First-principles data

We ran rev-vdW-DF2 on a bilayer of MoSiGeN4 (N-Ge-N-Mo-N-Si-N from the bottom) on WSi2N4 midway between AbBcBbA BcCaCcB and AbBcBbA CaAbAaC stacking (sites labeled bottom to top, uppercase for anions and lowercase for cations, strained to the same lattice parameter) (remark: not checked against measurements) and found that its ΔE relative to AbBcBbA BcCaCcB stacking is 14.17 meV per unit cell, its vertical distance between the nearest atomic planes of adjacent layers is 3.031 Å and its electrostatic potential difference (vacuum above minus vacuum below) is 573.2 mV.